Calculated properties

Calculations on one CO molecule in SiO2 in the amorphous state (at rest in the lowest-energy site of one cell, centered 3.2 Å from the nearest atom of the pristine glass, shortest contact C–O 3.10 Å) with r2SCAN+rVV10 (remark: a learned potential made the glass) yield a net Bader charge on the molecule of 0.00 e, a bond length of the molecule of 1.137 Å, a maximum atomic displacement of the glass of 0.05 Å and a strain energy of the glass network of 0.00 eV. With r2SCAN+rVV10, we obtain for one CH4 molecule in hybrid organosilica glass (SiCOH) with CH2 substituted for one in four bridging oxygens (simulation cell Si32C16O48H32) (energetically preferred site in one glass model, centered 2.81 Å from the nearest atom of the unperturbed network, closest approach H–H at 2.49 Å, guest at rest) (remark: the glass is a bond-switching model) a net Bader charge on the molecule of 0.00 e, a r_max (longest bond in the molecule) of 1.093 Å, a maximum atomic displacement of the glass of 0.12 Å and a strain energy of the glass network of 0.00 eV. With r2SCAN+rVV10, we obtain for one CH4 molecule in carbon-doped oxide (SiCOH) with two CH3 for every three Si (amorphous Si27C18O45H54 model) (energetically preferred site in one glass model, centered 2.58 Å from the nearest atom of the unperturbed network, closest approach H–H at 2.34 Å, guest at rest) (remark: the glass is a bond-switching model) a net Bader charge on the molecule of 0.00 e, a r_max (longest bond in the molecule) of 1.092 Å, a maximum atomic displacement of the glass of 0.26 Å and a strain energy of the glass network of 0.02 eV.